crystal & system & functional & remark & C_Q(¹⁷O) [MHz] \\
\hline
In-Ga-Zn oxide (amorphous, 1:1:2 metal atomic ratio) & O atom (bonded to 1 In, 1 Ga and 1 Zn; 2.83 Å from the defect) at an O vacancy holding two H (charge 0; as two H on metals; the missing O was bonded to 1 In, 1 Ga and 2 Zn; nearest metals In at 1.9 Å, Zn at 2.4 Å, Zn at 2.4 Å, Ga at 2.7 Å and Zn at 3.4 Å) & LAK on r2SCAN geometries & such values missed their lab check; a learned potential made the glass; includes a lasting rearrangement of the glass & 4.58 \\